First-principles data

- PbSnSSe (space group P2/m), +0.8% biaxial strain in the (010) plane: DFT-PBEsol strain energy per atom 1.094 meV per atom, mean in-plane normal stress in the tension-positive convention 0.834 GPa
- beta-silicon nitride, -2.25% uniaxial strain along [11-20]: DFT-PBEsol strain energy per atom 5.116 meV per atom, uniaxial tensile stress (negative in compression) -6.840 GPa
- AlSb (space group F-43m), -1% biaxial strain in the (111) plane: PET-OMat-S+D3(BJ) (machine-learned potential) strain energy per atom 2.087 meV per atom, mean in-plane normal stress in the tension-positive convention -1.177 GPa
- GaAlP2 (space group P-4m2), +2.25% shear strain between [100] and [001]: DFT-r2SCAN strain energy per atom 2.229 meV per atom, shear stress σs 1.570 GPa
- cubic mercury telluride (space group F-43m), -0.5% uniaxial strain along [110]: PBEsol+D3(BJ) strain energy per atom 0.090 meV per atom, uniaxial tensile stress (negative in compression) -0.177 GPa
- Hg2ZnSeTe2 (space group Imm2), -3.6% uniaxial strain along [100], other dimensions held: SOGGA11 strain energy per atom 9.145 meV per atom, uniaxial tensile stress (negative in compression) -2.292 GPa
- c-boron nitride, +2.25% shear strain between [110] and [001]: DFT-PBEsol strain energy per atom 4.218 meV per atom, shear stress σs 10.25 GPa
- Al4P3Sb (space group Amm2), +2% uniaxial strain along [100]: vdW-DF3-opt2 strain energy per atom 2.956 meV per atom, uniaxial tensile stress (negative in compression) 2.083 GPa
- IrIn6 (space group P4/mmm), -3% biaxial strain in the (110) plane: PET-MAD-S 1.6 (machine-learned potential) strain energy per atom 9.770 meV per atom, mean in-plane normal stress in the tension-positive convention -2.179 GPa
- Ra2AsI (space group R-3m), -2% uniaxial strain along [11-20]: PET-MAD-S 1.6 (machine-learned potential) strain energy per atom 1.549 meV per atom, uniaxial tensile stress (negative in compression) -0.485 GPa
- SnSi5 (space group I-4m2), +3.6% uniaxial strain along [110]: DFT-PBEsol strain energy per atom 9.084 meV per atom, uniaxial tensile stress (negative in compression) 3.723 GPa
- PbCO2Cl (space group C2/m), +2% biaxial strain in the (010) plane: vdW-DF-C09 strain energy per atom 3.965 meV per atom, mean in-plane normal stress in the tension-positive convention 1.874 GPa
- BaSiF6 (barium fluorosilicate) (space group R-3m), +3% uniaxial strain along [0001], other dimensions held: DFT-PBEsol strain energy per atom 4.149 meV per atom, uniaxial tensile stress (negative in compression) 3.173 GPa
- ZnO (space group F-43m), +0.8% biaxial strain in the (110) plane: vdW-DF2 strain energy per atom 0.986 meV per atom, mean in-plane normal stress in the tension-positive convention 1.640 GPa
- M-type lutetium tantalate, -1.6% biaxial strain in the (001) plane: DFT-r2SCAN strain energy per atom 5.301 meV per atom, mean in-plane normal stress in the tension-positive convention -4.602 GPa
- orthorhombic germanium monosulfide (space group Pnma), +4.5% shear strain between [010] and [100]: r2SCAN+rVV10 strain energy per atom 3.282 meV per atom, shear stress σs 1.105 GPa